Calculated properties

Formula & Symmetry & Method & Result \\
\hline
ZnCr$_2$O$_2$Cl$_4$ & P2$_1$/c & r2SCAN+rVV10 & density ρ 3.45 g/cc; formation energy with respect to competing phases 44 meV/atom; cohesive energy (E$_{coh}$) 4.06 eV atom⁻¹ \\
MnCr$_2$Se$_4$ & C2/m & r2SCAN+rVV10 & ΔE$_f$ -0.88 eV atom⁻¹ \\